First-principles data

compound  space group  case  functional  remark  result
Cu  Fm-3m  Sb on Cu's site at the coherent twin boundary on (111)  r2SCAN  -  Bader charge on Sb at the site closest to the fault plane 0.08 e; d$_{min}$(Sb–X) at the site nearest the fault plane, X = any neighboring atom 2.606 Å; Bader charge of Sb far from the fault 0.08 e; shortest interatomic distance to Sb at a site far from the fault 2.606 Å; relaxation volume far from the fault 11.6 Å^3
Al3Sc  Pm-3m  free-standing 1.3 nm thick (110) film, 9 atomic layers, both faces Al-terminated  RPBE on rescaled r2SCAN geometries  not checked against measurements  formation energy per atom relative to the bulk compound at 0 K (chemical potential of excess atoms taken from aluminum metal) 0.191 eV atom⁻¹; 0 K surface excess energy per nominal area with a metallic Al reservoir for off-stoichiometric atoms 1.14 J m⁻²
a-HfO$_{2}$ (6.7 OH/nm²)  -  reaction O-[C4H12NSi]* + HfCp(NMe2)3 → O-Hf(C5H5)(NMe2)2* + [C4H12NSi]NMe2 (HfCp(NMe2)3 = (cyclopentadienyl)tris(dimethylamido)hafnium) at a full inhibitor layer of bis(dimethylamino)dimethylsilane (bound by SiMe2(NMe2)2 + H* → SiC4H12N* + C2H7N; 1.7 per nm²), A = 1.19 nm² per cell  HSE06-D3(BJ)//r2SCAN+rVV10  not checked against measurements; a higher saddle may lie on the way; an unconfirmed saddle; one patch of a glass that a learned potential made; other bonds change too  transition-state energy relative to the separated reactants 1.30 eV; reaction barrier from the adsorbed state 2.19 eV
the reaction CHOH* → HCO* + H* on Si-terminated C49-TiSi2(021) (axes a < c < b)  -  -  RPBE//rev-vdW-DF2  -  forward activation barrier from the adsorbed reactant 0.40 eV
hexagonal BN  -  interstitial H atom, at the measured lattice, charge 0, spin 1/2, about C3v symmetry, nucleus: H with 1 B at 1.37 Å, part of the defect and with the most spin  r2SCAN on HSE06 geometries  this charge is never the stable one  A$_{iso}$(¹H) 967 MHz; ¹H anisotropic hyperfine constant b (A∥ = a + 2b) 6.94 MHz; spin density integrated over the atom's Voronoi cell 0.422 electrons
one Nb atom on suspended graphene with a tetravacancy of one C and its three nearest neighbours, mono-H-terminated at all 6 rim atoms  -  -  HSE06+rVV10 on r2SCAN+rVV10 geometries  not checked against measurements; leaving the opening costs more; a lower state that displaces an atom of the sheet isn't counted  activation energy for penetration of the sheet from its lowest-energy site 0.27 eV
H$_{3}$O⁺-assisted cleavage of the Si–O bond by HF in water for the Si(OSiH$_{3}$)F$_{2}$-OSiH$_{3}$ cluster model of SiO$_{2}$  -  3 more waters included explicitly, 1 mol dm⁻³ etchant with its components already associated, proceeds associatively  LC-ωPBE-D3(BJ)/SMD//B3LYP-D4  this method missed its lab check; the change with temperature is unreliable  log10 of the Eyring rate constant per bond (s⁻¹) at 80 °C and 1 M preassociated etchant 3.4
amorphous Al2O3 with 7.2 OH per nm²  -  butanoic acid adsorbed, 1.11 nm² cell  transition-state theory on ωB97M-V//r2SCAN+rVV10  not checked against measurements; one patch of a glass that a learned potential made; the slab has a lower form  Arrhenius E$_{a}$ for molecular desorption at 250 °C 1.43 eV; log10(k$_{des}$/s⁻¹) for molecular desorption at 150 °C 1.8; log10(k$_{des}$/s⁻¹) for molecular desorption at 250 °C 5.1; log10(k$_{des}$/s⁻¹) for molecular desorption at 350 °C 7.3; log10(k$_{des}$/s⁻¹) for molecular desorption at 450 °C 8.8
amorphous In-Ga-Zn oxide (In:Ga:Zn = 1:2:1)  -  O atom (neighbours Ga at 1.86 Å (which has 4 O), In at 2.16 Å (6 O), In at 2.17 Å (6 O)), defect-free, quenched sample 3, 1 eV broadening, energy scale calibrated to ZnO's measured peak  r2SCAN with half a core hole  not checked against measurements; a learned potential made the glass  oxygen K-edge photoabsorption cross section at peak 1 of 2 1.00 Mb; σ$_{peak}$ (O K-edge, 2nd of 2 peaks) 1.19 Mb
bare Mo(110) surface  -  reaction [O]* + MoO2Cl2 → Cl* + [O]MoO2Cl* at a full inhibitor layer of acetic acid (bound by AcOH → C2H3O* + O* + ½ H2; 3.9 per nm²), A = 1.54 nm² per cell  r2SCAN+rVV10  not checked against measurements; an unconfirmed saddle  transition-state energy relative to the separated reactants -0.80 eV; reaction barrier from the adsorbed state 1.34 eV
*CH$_{3}$N → *CH$_{3}$ + *N over Ni(111)  -  -  harmonic transition-state theory on RPBE//rev-vdW-DF2  -  log₁₀ of the forward rate constant k$_{f}$ (s⁻¹) at 200 °C -4.5; log₁₀ of the forward rate constant k$_{f}$ (s⁻¹) at 300 °C -1.4; log₁₀ of the forward rate constant k$_{f}$ (s⁻¹) at 400 °C 0.8; lg(k$_{rev}$/s⁻¹) at 300 °C, site-normalised, unit coverages 3.3
one He atom on free-standing monolayer 1H-WS2 with two S vacancies, one in each face and as close as they can be  -  -  transition-state theory on rev-vdW-DF2 on r2SCAN+rVV10 geometries  not checked against measurements; bonds of the sheet break open; rough, by a factor of ten or more; no tunnelling  log10 of the permeation rate per pore in s⁻¹ from the gas at 1 bar and 25 °C -73.5; log10 of the permeation rate per pore in s⁻¹ from the gas at 1 bar and 400 °C -28.9
hexagonal La2O3  P-3m1  interstitial O, in its lowest form at each charge  r2SCAN  not checked against measurements  P$_{min}$ (q = 0), lowest principal value of the elastic dipole tensor P$_{ij}$ (P > 0 for expansion) 6.2 eV; second-largest principal component of the elastic dipole tensor for charge state 0 (positive if the defect expands the lattice) 11.3 eV; largest principal value of the elastic dipole tensor in charge state 0 (positive for lattice expansion) 15.0 eV
product complex of the gas-phase reaction Si(CH3)3(NHSi(CH3)3) + SiF(OH)(OSiH3)2 → Si(CH3)3(OSiF(OSiH3)2) + Si(CH3)3(NH2)  -  singlet; second reactant: a molecular model of a silanol beside a fluoride; surface modeled: silica  ωB97X-D3(BJ)  -  Si–N separation for the bond that undergoes scission in the reaction 4.17 Å; Si-N MBO (bond broken on reaction) 0.00; H–O separation for the bond that undergoes scission in the reaction 2.16 Å; H-O MBO (bond broken on reaction) 0.03; Si-O bond distance (bond that forms during the reaction) 1.67 Å; bond order (Mayer) of the Si–O bond formed on going from reactants to products 0.98
isolated system of one neutral zinc atom and one neutral arsenic atom  -  lowest-energy state found, zero impact parameter, as a function of c.m. collision energy  scalar-relativistic MP2  not checked against measurements  r$_{min}$(E = 1 eV) 1.993 Å; r$_{min}$(E = 3 eV) 1.751 Å; r$_{min}$(E = 10 eV) 1.505 Å; r$_{min}$(E = 30 eV) 1.263 Å; r$_{min}$(E = 100 eV) 1.004 Å; r$_{min}$(E = 300 eV) 0.798 Å
(101)-oriented α-cristobalite SiO$_{2}$ with a single-silanol surface concentration of 4.9 × 10¹⁴ cm⁻²  -  surface O atom (bonded to H and Si, and to Al of the adsorbate; donating an H bond to O; 0.1 Å below the adsorbate-free surface's top heavy atom) beside the adsorbed product of the step O-AlMe2* + H → O-AlMe* + CH4 (earlier: AlMe3 monomer binds at O-H and loses Me as CH4), coverage 0.61 × 10¹⁴ cm⁻²  r2SCAN ΔSCF on r2SCAN+rVV10 geometries  its lab check passed, but had no case like this; the product may have lower forms  E$_{B}$(O 1s) (adsorbate-free surface E$_{vac}$ = 0, calibrated to one experimental line) 539.58 eV; O 1s CLS relative to the substrate component 1.61 eV; initial-state part of BE(O 1s) − BE(substrate O 1s) 1.51 eV; relaxation contribution to the O 1s chemical shift with respect to the substrate peak 0.10 eV
bare Ru(0001) surface  -  reaction HfI4 → HfI3* + I* at a full inhibitor layer of aniline (bound by aniline → C6H6N* + ½ H2; 1.9 per nm²), less one molecule per cell,, 10 Pa gas pressure, 1.57 nm² cell  transition-state theory on r2SCAN+rVV10  not checked against measurements; other bonds change too; with estimated vibrations  Arrhenius activation energy of the reaction from the adsorbed state at 250 °C 0.11 eV; log10 of the frequency factor for reaction of the adsorbed molecule in s⁻¹ at 250 °C 13.1; log10 of the first-order rate constant for reaction of the adsorbed species, in s⁻¹, at 250 °C 12.0; log k$_{b}$ (base 10, backward reaction, s⁻¹) at 250 °C 11.3; log10 of the gross forward rate per site in s⁻¹ at 250 °C, not corrected for the reverse reaction 3.9
the aqueous cleavage of the Mo-O bond of MoO2(OH)-OMoO2OH (a cluster model of MoO3) by two HF  -  3 further explicit waters, etchant at 1 mol/L, its parts already together, a path on which the metal first binds the new group  ωB97M-V/C-PCM//B3LYP-D4  this method missed its lab check; in ωB97M-V/SMD it lies below a neighboring minimum, so is no barrier from that side; includes the metal's uptake of water; the metal may hold too few waters; forms with a further bridge, which can be much lower, were left out  relative Gibbs energy of TS4 (Mo-O bond breaking, 25 °C, separated reactants set to zero) -10.3 kJ mol⁻¹
near-interfacial As DB site (backed by one In and two Ga) with hydrogen added to it in the Al$_{2}$O$_{3}$/In$_{0.5}$Ga$_{0.5}$As(110) heterostructure  -  In$_{0.5}$Ga$_{0.5}$As side, 0.6 Å from interface 1, i.e. the upper (110) face of In$_{0.5}$Ga$_{0.5}$As meeting Al$_{2}$O$_{3}$  HSE06  one site in one model; the defect moves or rebonds away from this site; a lower structure may be missing; not checked against measurements  hydrogen binding energy (positive when bound, relative to the free atom) for a charge-conserving reaction at q = 0 2.14 eV; H binding energy E$_{b}$ (free-atom reference, E$_{F}$ at the In$_{0.5}$Ga$_{0.5}$As VBM, positive = bound) 2.14 eV; energy released on binding a free H atom with the Fermi level in the middle of the In$_{0.5}$Ga$_{0.5}$As band gap 1.88 eV; binding energy relative to an isolated H atom with the Fermi level at the conduction band minimum of In$_{0.5}$Ga$_{0.5}$As (positive = bound) 1.62 eV
C  Fd-3m  recoiling C atom, bonded to 4 C, 184-atom cell at 0 K, kicked about 3° off [111], 3° from pointing at a bonded neighbour, on a line that passes 0.1 Å from the C atom 1.5 Å ahead, one trajectory after a recoil of 35.7 eV  r2SCAN molecular dynamics  -  displacement of the primary knock-on atom from its lattice site at 23.73 fs 0.58 Å; displacement of the primary knock-on atom from its lattice site at 35.57 fs 0.61 Å; displacement of the primary knock-on atom from its lattice site at 54.54 fs 0.31 Å; displacement of the primary knock-on atom from its lattice site at 81.93 fs 0.18 Å; displacement of the primary knock-on atom from its lattice site at 121.56 fs 0.06 Å
rocksalt Al$_{0.67}$Sc$_{0.33}$N co-doped with 4.17% Ca on the cation sublattice and 4.17% O on the anion sublattice  -  σ = 0, single SQS configuration, Al$_{30}$Sc$_{16}$Ca$_{2}$N$_{46}$O$_{2}$  r2SCAN  the same calculation in HSE06 missed its lab check  calculated band gap (counting any defect levels) 1.85 eV
gaseous Mo(acac)2⁺  -  quartet, cation of: bis(acetylacetonato)molybdenum  ωB97M-V//ωB97X-D3(BJ)  -  E$_{elec}$(S = 1/2) − E$_{elec}$(S = 3/2) 0.51 eV
(100)-oriented Si$_{0.5}$Ge$_{0.5}$ (2×1 reconstruction, starting termination of one H per dimer atom, subsequent HF uptake of 2.4 nm⁻²)  -  recoil ejection of GeH2 from the surface, kick along the outward normal to the group GeH2 as a whole, which has 1 Ge-Si and 1 Ge-Ge bonds to the surface and whose Ge lies 2.98 Å below the highest atom, 1.22 nm² cell at 0 K  HSE06 on r2SCAN geometries  not checked against measurements  neutral GeH$_{2}$ removal energy at frozen geometry 4.40 eV
pristine W(110)  -  ordered monolayer of the carboxylic acid C3H6O2 (R-COOH → RCOO* + ½ H2, R = ethyl)  r2SCAN+rVV10 on rev-vdW-DF2 geometries  not checked against measurements; a small difference, which magnifies errors; at one density or more, a carboxylate has bent over, and binds through its carbon too  differential reaction energy per molecule from 3.54 to 4.04 molecules/nm² (negative = favorable) -2.2 eV
a-ZrO$_{2}$ on a-SiO$_{2}$  -  O atom (bonded to 2 Si at 1.70 to 1.71 Å and 1 Zr at 2.36 Å; 1.4 Å into the amorphous SiO2 from the interface) in a stack  HSE06  one small model of the interface  ground-state intrinsic atomic orbital charge q$_{IAO}$ of O -0.89 e
the reaction N2H4* → NH2NH* + H* on Hf/N-terminated HfN(100)  -  -  r2SCAN+rVV10//rev-vdW-DF2  the same calculation in rev-vdW-DF2 missed its lab check; the program warned about an electronic state; the barrier may be too low, as DFT didn't follow the whole path  forward activation barrier from the adsorbed reactant 0.65 eV
excess hydrogen atom in a-Pd$_{78}$Cu$_{6}$Si$_{16}$  -  one simulated sample, most stable site, local environment of Pd at 1.81, 1.83, 1.86 and 2.23 Å, neglecting zero-point motion  RPBE on rescaled r2SCAN geometries  the same calculation in r2SCAN missed its lab check on diffusion barriers; a lowest site has an imaginary mode, so a lower one may exist; a learned potential made the glass  ΔE$_{sol}$ per atom from H$_{2}$(g) at the lowest-energy site 0.03 eV
single Co adatom on Co(0001) under 3% biaxial compressive strain  -  -  transition-state theory on r2SCAN+rVV10 with RPBE's prefactor  not checked against measurements; only a scale, as the barrier is under 3 kT  Γ$_{hop}$ per path in the easiest direction at 25 °C 3.9e+11 s⁻¹; Γ$_{hop}$ per path in the easiest direction at 100 °C 5.6e+11 s⁻¹; Γ$_{hop}$ per path in the easiest direction at 250 °C 8.6e+11 s⁻¹; Γ$_{hop}$ per path in the easiest direction at 400 °C 1.1e+12 s⁻¹
the gas-phase dissociative ionization e⁻ + VO(OH) → VO + OH⁺ + 2 e⁻  -  -  r2SCAN-D4//ωB97X-D3(BJ)  not checked against measurements  reaction threshold energy from thermochemistry at 0 K 17.25 eV
ZnTe  No. 216  Cu interstitial at the (111) coherent twin boundary, rotational twin, charge state +1  HSE06 on r2SCAN geometries  not checked against measurements  minimum segregation energy over sites in the planar fault, for the side of the polar fault on which the defect has the lower energy, negative if bound to the fault -0.023 eV
interstitial proton attached to O at the 180° domain wall lying in the (010) plane of the polar o-phase (Pca2₁) of ZrO$_{2}$  -  tetragonal order parameter of opposite sign on the two sides, polar layers in registry, local Pbca stacking, charge q = +1, defect at (0.25, 0.25, 0.25) referred to the nonpolar parent cell, O site (CN 4), 54 Å² of wall per defect, wall moves by O shifting across the cation plane  HSE06 on r2SCAN+rVV10 geometries  not checked against measurements  intrinsic domain-wall motion barrier (no defect) for the same wall area 0.768 eV
a-InZnO (In:Zn = 5:1)  -  O atom (bonded to 4 In; 2.66 Å from the defect) at an O vacancy holding two H (charge +2; as one H on metal and a hydroxyl; the missing O was bonded to 3 In; nearest metals In at 2.1 Å, In at 2.1 Å, In at 2.3 Å, In at 3.4 Å and In at 3.6 Å)  r2SCAN  not checked against measurements; a learned potential made the glass; includes a lasting rearrangement of the glass; without the cell's charged background, about 0.2 eV higher per unit of positive charge; with the core hole its sign may differ  initial-state O 1s core-level binding energy shift relative to the O average in the defect-free film 0.03 eV; initial-state O 1s core-level shift (CLS) from the same atom's binding energy in the pristine structure 0.14 eV